{"compound": "Hf4RhIn (110)", "space_group": "P4/mmm, #123", "system": "4.6 Å thick film", "method": "r²SCAN", "mean distance to the nearest neighbour [Å]": 2.800, "distance between the film's outermost nuclei [Å]": 2.902, "shortest distance between two atoms [Å]": 2.594}
{"compound": "Sc3ZrO", "space_group": "Pm-3m, #221", "system": "neutral point defect V_{Sc}, 40-atom simulation cell, with respect to the elemental phases", "method": "GGA-PBEsol", "formation energy [eV]": 2.75}
{"compound": "L1₂-ordered Pt3Ag", "system": "point defect Fe_{Ag}, substitution level 1/8", "method": "mBEEF", "remark": "doubtful: it includes the strain energy of another functional's geometry", "substitution energy [eV]": -1.57}
{"compound": "CoCuSn2 (11-20)", "space_group": "P-6m2, #187", "system": "4.0 Å thick film", "method": "GGA-PBEsol", "mean distance to the nearest neighbour [Å]": 2.496, "distance between the film's outermost nuclei [Å]": 2.975, "shortest distance between two atoms [Å]": 2.459}
{"compound": "NiCuAg5Zn", "space_group": "Pmmm, #47", "method": "mBEEF", "remark": "doubtful: it includes the strain energy of another functional's geometry", "formation energy [eV/atom]": 0.11}
{"compound": "OsCd2C6N6", "space_group": "P-31m", "system": "S substituting for N, 1 in 18", "method": "r²SCAN+rVV10", "computed widest gap near the Fermi level [eV]": 1.920, "computed gap between filled and empty levels [eV]": 0.777}
{"compound": "Zr3TiMo2N6 (100)", "space_group": "C2/m, #12", "system": "15.5 Å thick film", "method": "r²SCAN", "surface energy [J/m2]": 2.01}
{"compound": "Sn2As2Te5", "space_group": "P-3m1, #164", "system": "point defect P_{As}, P doping level: 25%", "method": "SCAN0", "remark": "doubtful", "computed widest gap near the Fermi level [eV]": 0.671, "computed gap between filled and empty levels [eV]": 0.671}
{"compound": "Pd2AuGa2 (100)", "space_group": "P4/mbm, #127", "system": "7.1 Å thick film", "method": "r²SCAN", "mean distance to the nearest neighbour [Å]": 2.587, "distance between the film's outermost nuclei [Å]": 6.009, "shortest distance between two atoms [Å]": 2.566}
{"compound": "Fe5Pt4Pd (110)", "space_group": "P4/mmm, #123", "system": "7.6 Å thick film", "method": "GGA-PBEsol", "density of states within about 0.2 eV of the Fermi level [states/eV per atom]": 1.092, "spin polarisation near the Fermi level [%]": -53.41, "largest spin moment on one atom [μB]": 3.158}
{"compound": "BaLaAgS3", "space_group": "Cmcm, #63", "system": "point defect Bi_{S} (5-fold site), substitution level 1/18", "method": "r²SCAN", "net spin moment of the cell [μB]": 1, "largest spin moment on one atom [μB]": 0.311}
{"compound": "V2ZnN (11-20)", "space_group": "R-3m, #166", "system": "8.6 Å thick film", "method": "GGA-PBEsol", "work function [eV]": 3.85}
{"compound": "Ga4Al2PSb3As2", "space_group": "P1", "method": "HSE", "computed band gap [eV]": 0.82}
{"compound": "InGaS2", "space_group": "P63mc", "system": "sheet, 1 layer", "method": "PBEsol+D3(BJ)", "computed smallest direct gap [eV]": 2.030}
{"compound": "AgGaAl5", "space_group": "P4/mmm, #123", "method": "rMS-RPBEl", "density of states within about 0.4 eV of the Fermi level [states/eV per atom]": 0.393}
{"compound": "YSc4Pd5", "space_group": "P4/mmm", "method": "r²SCAN+SOC", "density of states within about 0.2 eV of the Fermi level [states/eV per atom]": 0.538}
{"compound": "Sc4C2SSe", "space_group": "P-6m2, #187", "method": "r²SCAN+SOC", "remark": "doubtful: it includes the strain energy of another functional's geometry", "formation energy [eV/atom]": -1.52}
{"compound": "Hf6PtIn2", "space_group": "P-62m, #189", "system": "neutral point defect In_{i}, 27-atom simulation cell, with respect to the elemental phases", "method": "r²SCAN", "formation energy [eV]": 3.60}
{"compound": "Hf5C3Sn2", "space_group": "C2/m", "method": "r²SCAN", "lattice constant a [Å]": 5.767, "lattice constant b [Å]": 3.330, "lattice constant c [Å]": 17.14}
{"compound": "BaMgBiH", "space_group": "P4/nmm", "method": "DFT-LDA", "hole mass (harmonic mean over directions) [m_e]": 0.225}
{"compound": "Sc3Te4", "space_group": "P-1, #2", "system": "point defect P_{Te} (4-fold site), substitution level 1/20", "method": "HSE", "remark": "doubtful: it includes the strain energy of another functional's geometry", "substitution energy [eV]": 0.23}
{"compound": "Mn5FeCo6", "space_group": "Cmmm, #65", "method": "r²SCAN+rVV10", "magnetic moment [μB/atom]": 2.10}
{"compound": "MgCd2HgSe4", "space_group": "I-42m, #121", "method": "GGA-PBEsol", "bulk modulus [GPa]": 50}
{"compound": "W3MoS5Te3", "space_group": "P3m1", "system": "Bi substituting for Te (site 1 of 3), 1 in 9", "method": "optB88-vdW", "remark": "doubtful: it includes the strain energy of another functional's geometry", "substitution energy [eV]": 0.94}
{"compound": "MnAuO3 (100)", "space_group": "P2_1/m, #11", "system": "8.9 Å thick film", "method": "HISS", "remark": "not the ground state", "magnetic moment [μB/atom]": 0.80}
{"compound": "Ca2BiS (11-20)", "space_group": "R-3m, #166", "system": "4.0 Å thick film", "method": "DFT-LDA", "remark": "doubtful", "density of states within about 0.2 eV of the Fermi level [states/eV per atom]": 0.121}
{"compound": "ZrZn3", "space_group": "P6_3/mmc, #194", "system": "point defect Sc_{Zr}, substitution level 1/6", "method": "DFT-LDA", "density of states within about 0.4 eV of the Fermi level [states/eV per atom]": 0.414}
{"compound": "Mo2STe3", "space_group": "C2/m, #12", "method": "PET-OMAD-S (machine-learned potential)", "remark": "doubtful: it includes the strain energy of another functional's geometry", "formation energy [eV/atom]": -0.40}
{"compound": "Co2Ni3Cu (0001)", "space_group": "P-3m1, #164", "system": "6.1 Å thick film", "method": "r²SCAN", "work function [eV]": 4.73}
{"compound": "IrRhZnGa", "space_group": "F-43m", "method": "WC", "density of states within about 0.4 eV of the Fermi level [states/eV per atom]": 0.275}
{"compound": "Hf2IrPd", "system": "(001)-oriented film, about 9 Å thick, orientation given in the ordered crystal's axes, with cobalt in place of the outermost iridium", "method": "GGA-PBEsol", "work function [eV]": 3.97}
{"compound": "Nb2Ni3Al", "space_group": "P6_3/mmc, #194", "method": "r²SCAN", "density [g/cm³]": 8.094, "mean distance to the nearest neighbour [Å]": 2.502, "lattice constant a [Å]": 4.887, "lattice constant c [Å]": 7.714, "mean distance from Ni to its 12 nearest neighbours [Å]": 2.626}